Simulation summary

Q: What does SevenNet-l3i5 (machine-learned potential) give for orthorhombic GaAl₃Sb₃As [Pmm2]?
A: The volume is 28.6 Å³ per atom.

Task: estimate the HSE result for Hg6S5Se [C2/m].
Answer: volume 21.3 Å³ per atom